- low quartz (silicon(IV) oxide), defect pair of a substitutional Hf impurity at the Si site and a substitutional Mg impurity at the Si site, energetically preferred configuration in each charge state: DD-r2SCAN (remark: the pair may not be bound; depends on the cell's size; not checked against measurements) pressure coefficient of the transition level's height above the valence band (-1/-2) 34 meV/GPa, pressure coefficient of the transition level's depth below the conduction band (-1/-2) 95 meV/GPa
- rhombohedral lanthanum aluminium oxide, defect pair of a substitutional Mg impurity at the Al site and H in an interstitial position, energetically preferred configuration in each charge state: DD-r2SCAN (remark: rough, as the host's stress is far from linear; not checked against measurements) pressure coefficient of the transition level's height above the valence band (0/-2) 16 meV/GPa, pressure coefficient of the transition level's depth below the conduction band (0/-2) -24 meV/GPa